compound  space group  functional  remark  result
Sc$_4$As$_3$S  Cmmm  HISS  -  cell volume per atom 20 A^3/atom
Rb$_2$CdF$_2$I$_2$  I4/mmm  SevenNet-0 (machine-learned potential)  -  enthalpy of formation -1.9 eV atom⁻¹
Lu2Y2GaN5  R-3m  GGA-PBEsol  doubtful  direction-averaged optical dielectric constant 11.34; directionally averaged long-wavelength refractive index 3.367
CdZnHg$_2$SeTe$_3$  Cm  PET-OMAD-S (machine-learned potential)  -  cell volume per atom 31 A^3/atom
PdNi$_3$Si$_2$  P4mm  r²SCAN  -  phonon-limited in-plane resistivity ρ$_{ab}$ at 300 K 12.22 μΩ·cm; ρ$_{ph}$(300 K) along c 14.33 μΩ·cm; EPC constant λ 0.143; mean free path of electrons at 300 K 21.80 nm
K3NaS2  P-4m2  LDA  -  calculated minimum vertical band gap 2.112 eV
Ge$_2$BiNbO$_6$  R3  r2SCAN+rVV10  -  a 5.396 Å; mass density 5.713 g cm⁻³; mean nearest-neighbour (NN) spacing 1.994 Å
Pt$_4$Ge$_4$Te$_3$S  R3  PET-MAD-S 1.6 (machine-learned potential)  -  enthalpy of formation -0.5 eV atom⁻¹